Crystal & Case & Theory & Result \\
\hline
gaseous MoH2Cl4 & name: tetrachlorodihydridomolybdenum & ωB97M-V without VV10//ωB97X-D3(BJ) & dipole moment 0.42 D \\
gaseous WF6(NHMe2) & - & PBE0-D3(BJ) & dipole moment 5.83 D; orbital energy of the HOMO -9.63 eV; calculated H-L gap 6.32 eV; zero-point vibrational energy (ZPVE) 295.9 kJ mol⁻¹; standard entropy S° at 298 K 449 J/(mol K); harmonic IR peak position of the most intense band 678 cm^-1 \\
gaseous IrH(acac)I & acac: acetylacetonate & ωB97X-D3(BJ) & dipole moment 6.79 D \\
gaseous BEtCl2 & name: dichloro(ethyl)borane & ωB97M-V without VV10//ωB97X-D3(BJ) & dipole moment 1.47 D \\
an isolated pair of neutral Ru and Pb atoms & lowest electronic state found, positive if the Pb end is positive & scalar-relativistic r²SCAN & electric dipole moment at an internuclear distance of 0.4 Å -3.14 D; electric dipole moment at an internuclear distance of 0.45 Å -2.70 D; electric dipole moment at an internuclear distance of 0.5 Å -6.18 D; electric dipole moment at an internuclear distance of 0.6 Å 2.96 D; electric dipole moment at an internuclear distance of 0.7 Å 2.40 D; electric dipole moment at an internuclear distance of 0.8 Å 2.27 D \\
gaseous MoO2F2 & - & PBE0-D3(BJ) & electric dipole moment 0.89 D; E(HOMO) -10.11 eV; calculated H-L gap 6.83 eV; zero-point vibrational energy (ZPVE) 29.4 kJ mol⁻¹; standard entropy S° at 298 K 315 J/(mol K) \\
gaseous ZrF(OMe)3 & - & PBE0-D3(BJ) & dipole moment 2.77 D; orbital energy of the HOMO -7.89 eV; calculated H-L gap 7.51 eV; zero-point vibrational energy (ZPVE) 331.1 kJ mol⁻¹; standard entropy S° at 298 K 483 J/(mol K); harmonic IR peak position of the most intense band 1209 cm^-1 \\
Ge + Hf system (two neutral atoms in free space) & lowest electronic state found, positive if the Hf end is positive & scalar-relativistic r²SCAN & electric dipole moment at an internuclear distance of 0.8 Å 4.85 D; electric dipole moment at an internuclear distance of 0.9 Å 4.71 D; electric dipole moment at an internuclear distance of 1 Å 4.63 D; electric dipole moment at an internuclear distance of 1.1 Å 2.13 D; electric dipole moment at an internuclear distance of 1.2 Å 2.25 D; electric dipole moment at an internuclear distance of 1.3 Å 2.28 D \\
gaseous Rh(MeCp) & name: (methylcyclopentadienyl)rhodium & ωB97M-V without VV10//ωB97X-D3(BJ) & dipole moment 1.51 D \\
gaseous Te(OH)(OEt) & name: ethoxo(hydroxo)tellurium & ωB97M-V without VV10//ωB97X-D3(BJ) & dipole moment 0.38 D \\
gaseous NbCl4 & name: niobium tetrachloride & ωB97M-V without VV10//ωB97X-D3(BJ) & dipole moment 0.00 D \\
Zn + Hg system (two neutral atoms in free space) & lowest electronic state found, positive if the Hg end is positive & scalar-relativistic r²SCAN & electric dipole moment at an internuclear distance of 0.8 Å -0.94 D; electric dipole moment at an internuclear distance of 0.9 Å -0.11 D; electric dipole moment at an internuclear distance of 1 Å 0.32 D; electric dipole moment at an internuclear distance of 1.1 Å -0.12 D; electric dipole moment at an internuclear distance of 1.2 Å -0.22 D; electric dipole moment at an internuclear distance of 1.3 Å -0.14 D \\
gaseous SiI3CH3 & - & PBE0-D3(BJ) & electric dipole moment 1.56 D; E(HOMO) -7.51 eV; calculated H-L gap 5.65 eV; zero-point vibrational energy (ZPVE) 105.6 kJ mol⁻¹; standard entropy S° at 298 K 404 J/(mol K) \\
gaseous Bi(NMe2)2 & name: bis(dimethylamido)bismuth & ωB97M-V without VV10//ωB97X-D3(BJ) & dipole moment 0.91 D \\
gaseous TaS2 & name: tantalum disulfide & ωB97M-V without VV10//ωB97X-D3(BJ) & dipole moment 5.12 D \\
gaseous CFCl2 & name: dichlorofluoromethyl radical & ωB97M-V without VV10//ωB97X-D3(BJ) & dipole moment 0.48 D \\
gaseous Ru(OC6H5)Cp & - & ωB97X-D3(BJ) & dipole moment 2.66 D \\
gaseous SeMe(SH) & name: methyl(sulfanyl)selenium & ωB97M-V without VV10//ωB97X-D3(BJ) & dipole moment 1.64 D \\
gaseous Ru(acac)3 & acac: acetylacetonato & PBE0-D3(BJ) & dipole moment 0.67 D; orbital energy of the HOMO -5.44 eV; calculated H-L gap 3.17 eV; zero-point vibrational energy (ZPVE) 894.8 kJ mol⁻¹; standard entropy S° at 298 K 703 J/(mol K); harmonic IR peak position of the most intense band 1629 cm^-1 \\
an isolated pair of neutral N and Os atoms & lowest electronic state found, positive if the Os end is positive & scalar-relativistic r²SCAN & electric dipole moment at an internuclear distance of 0.2 Å -1.37 D; electric dipole moment at an internuclear distance of 0.25 Å -1.92 D; electric dipole moment at an internuclear distance of 0.3 Å -2.40 D; electric dipole moment at an internuclear distance of 0.35 Å -1.58 D; electric dipole moment at an internuclear distance of 0.4 Å -0.81 D; electric dipole moment at an internuclear distance of 0.45 Å -0.54 D \\
F + Ge system (two neutral atoms in free space) & lowest electronic state found, positive if the Ge end is positive & scalar-relativistic r²SCAN & electric dipole moment at an internuclear distance of 1 Å -2.49 D; electric dipole moment at an internuclear distance of 1.1 Å -2.05 D; electric dipole moment at an internuclear distance of 1.2 Å -1.57 D; electric dipole moment at an internuclear distance of 1.3 Å -1.03 D; electric dipole moment at an internuclear distance of 1.4 Å -0.46 D; electric dipole moment at an internuclear distance of 1.5 Å 0.14 D \\
gaseous GeCl2(OH) & name: dichloro(hydroxo)germanium & ωB97M-V without VV10//ωB97X-D3(BJ) & dipole moment 1.97 D \\
gaseous CuCl(thf) & name: chloro(tetrahydrofuran)copper & ωB97M-V without VV10//ωB97X-D3(BJ) & dipole moment 9.67 D \\
gaseous HfPh(NMe2)3 & - & PBE0-D3(BJ) & dipole moment 1.69 D; orbital energy of the HOMO -6.14 eV; calculated H-L gap 5.69 eV; zero-point vibrational energy (ZPVE) 876.2 kJ mol⁻¹; standard entropy S° at 298 K 645 J/(mol K); harmonic IR peak position of the most intense band 2969 cm^-1 \\
an isolated pair of neutral C and Br atoms & lowest electronic state found, positive if the Br end is positive & scalar-relativistic r²SCAN & electric dipole moment at an internuclear distance of 1.5 Å 2.87 D; electric dipole moment at an internuclear distance of 1.6 Å 2.52 D \\
gaseous SiCl2(thf) & thf: tetrahydrofuran & PBE0-D3(BJ) & dipole moment 6.36 D; orbital energy of the HOMO -6.36 eV; calculated H-L gap 5.87 eV; zero-point vibrational energy (ZPVE) 322.3 kJ mol⁻¹; standard entropy S° at 298 K 412 J/(mol K); harmonic IR peak position of the most intense band 441 cm^-1 \\
P + Sb system (two neutral atoms in free space) & lowest electronic state found, positive if the Sb end is positive & scalar-relativistic r²SCAN & electric dipole moment at an internuclear distance of 0.25 Å 0.29 D; electric dipole moment at an internuclear distance of 0.3 Å -1.65 D; electric dipole moment at an internuclear distance of 0.35 Å -2.12 D; electric dipole moment at an internuclear distance of 0.45 Å -2.45 D; electric dipole moment at an internuclear distance of 0.5 Å -1.67 D; electric dipole moment at an internuclear distance of 0.6 Å 0.00 D \\
gaseous TiH(N(CH3)2)Cl2 & - & ωB97X-D3(BJ) & dipole moment 4.10 D \\
Ar + Cs system (two neutral atoms in free space) & lowest electronic state found, positive if the Cs end is positive & scalar-relativistic r²SCAN & electric dipole moment at an internuclear distance of 3.25 Å -1.54 D; electric dipole moment at an internuclear distance of 3.5 Å -1.48 D; electric dipole moment at an internuclear distance of 3.75 Å -1.32 D \\
gaseous MoHF5 & - & PBE0-D3(BJ) & dipole moment 0.80 D; orbital energy of the HOMO -10.34 eV; calculated H-L gap 5.38 eV; zero-point vibrational energy (ZPVE) 54.5 kJ mol⁻¹; standard entropy S° at 298 K 351 J/(mol K); harmonic IR peak position of the most intense band 722 cm^-1 \\
Sc + Tl system (two neutral atoms in free space) & lowest electronic state found, positive if the Tl end is positive & scalar-relativistic r²SCAN & electric dipole moment at an internuclear distance of 0.7 Å -3.00 D; electric dipole moment at an internuclear distance of 0.8 Å -2.39 D; electric dipole moment at an internuclear distance of 0.9 Å -2.26 D; electric dipole moment at an internuclear distance of 1 Å -4.09 D; electric dipole moment at an internuclear distance of 1.1 Å -5.01 D; electric dipole moment at an internuclear distance of 1.2 Å -1.79 D \\
Co + Ru system (two neutral atoms in free space) & lowest electronic state found, positive if the Ru end is positive & scalar-relativistic r²SCAN & electric dipole moment at an internuclear distance of 0.3 Å -0.73 D; electric dipole moment at an internuclear distance of 0.35 Å 1.26 D; electric dipole moment at an internuclear distance of 0.4 Å 1.48 D; electric dipole moment at an internuclear distance of 0.45 Å 1.58 D; electric dipole moment at an internuclear distance of 0.5 Å 2.37 D; electric dipole moment at an internuclear distance of 0.6 Å 1.34 D \\